Simulation summary

We ran r2SCAN+SOC on TiTaSi(101) [P4/nmm, #129] (9.6 Å thick layer) and found that its calculated band gap is 0.00 eV.
We ran DFT-HSE06 on FrNbF<sub>6</sub>(11-20) [R-3, #148] (4.1 Å thick layer) and found that its calculated band gap is 7.63 eV.
When VMoRu [P4/nmm] is calculated with DFT-PBEsol, the calculated band gap is 0.00 eV.
When Sc<sub>6</sub>AgTe<sub>2</sub>(10-10) [P-62m, #189] (6.7 Å thick layer) is calculated with DFT-r2SCAN, the calculated band gap is 0.00 eV.
We ran DFT (LDA) on HgZn<sub>3</sub>S<sub>3</sub>Te(11-20) [P3m1, #156] (4.0 Å thick layer) and found that its calculated band gap is 2.41 eV.
We ran DFT (LDA) on a sheet of Sb2AsS2 [C2/m] (3 layers) and found that its calculated band gap is 0.48 eV.
When Sc<sub>4</sub>Al<sub>2</sub>As<sub>5</sub>Se [P1, #1] is calculated with HISS, the calculated band gap is 0.00 eV.
We ran DFT-HSE06 on Cu<sub>2</sub>HgSiS<sub>4</sub> [I-42m, #121] and found that its calculated band gap is 1.64 eV.
We ran DFT-r2SCAN on a thin film exposing the (001) face of RhPt<sub>2</sub> (thickness of about 12 Å, with substitution of the outermost Pt by Ni) and found that its calculated band gap is 0.00 eV.
We ran DFT-HSE06 on HfNb<sub>11</sub>(010) [Cmmm, #65] (13.9 Å thick layer) and found that its calculated band gap is 0.00 eV.
We ran HSE06+D3(BJ) on SbAsSe [C2/m] and found that its calculated band gap is 0.00 eV.
When Sc<sub>2</sub>AlNbO<sub>7</sub>(010) [Cm, #8] (8.9 Å thick layer) is calculated with HSEsol, the calculated band gap is 5.44 eV.
We ran DFT-PBEsol on GdNi4Ge [Cmmm] and found that its calculated band gap is 0.00 eV.
We ran HSE06+D3 on Hf<sub>2</sub>SnSe<sub>5</sub>Te [Cm, #8] and found that its calculated band gap is 0.44 eV.
When a sheet of Tl2O2ClBr [Pmm2] (3 layers) is calculated with rVV10 (remark: doubtful: the gap is so narrow that the bands may be crossed or inverted), the calculated band gap is 0.14 eV.
When Cs<sub>4</sub>MgP<sub>2</sub> [R-3m, #166] is calculated with evGW0@r2SCAN, the calculated band gap is 1.58 eV.